First-principles data

Crystal & Case & Method & Remark & Result \\
\hline
gaseous GeH2FCl & name: chlorofluorogermane & G0W0@ωB97X-D3(BJ)//ωB97X-D3(BJ) & not checked against measurements & binding energy of occupied level 9 counted down from the HOMO, degenerate levels counted once 25.4 eV; binding energy of occupied level 10 counted down from the HOMO, degenerate levels counted once 36.3 eV \\
gaseous SiHCl2I & name: dichloroiodosilane & G0W0@ωB97X-D3(BJ)//ωB97X-D3(BJ) & not checked against measurements & binding energy of occupied level 9 counted down from the HOMO, degenerate levels counted once 21.8 eV; binding energy of occupied level 10 counted down from the HOMO, degenerate levels counted once 25.6 eV; binding energy of occupied level 11 counted down from the HOMO, degenerate levels counted once 26.3 eV \\
gaseous CHF2Br & name: bromodifluoromethane & G0W0@ωB97X-D3(BJ)//ωB97X-D3(BJ) & not checked against measurements & binding energy of occupied level 9 counted down from the HOMO, degenerate levels counted once 20.1 eV; binding energy of occupied level 10 counted down from the HOMO, degenerate levels counted once 23.2 eV; binding energy of occupied level 11 counted down from the HOMO, degenerate levels counted once 26.3 eV; binding energy of occupied level 12 counted down from the HOMO, degenerate levels counted once 38.4 eV; binding energy of occupied level 13 counted down from the HOMO, degenerate levels counted once 40.2 eV \\
gaseous CHFClI & name: chlorofluoroiodomethane & G0W0@ωB97X-D3(BJ)//ωB97X-D3(BJ) & not checked against measurements & binding energy of occupied level 9 counted down from the HOMO, degenerate levels counted once 21.3 eV; binding energy of occupied level 10 counted down from the HOMO, degenerate levels counted once 23.3 eV; binding energy of occupied level 11 counted down from the HOMO, degenerate levels counted once 27.2 eV; binding energy of occupied level 12 counted down from the HOMO, degenerate levels counted once 38.8 eV \\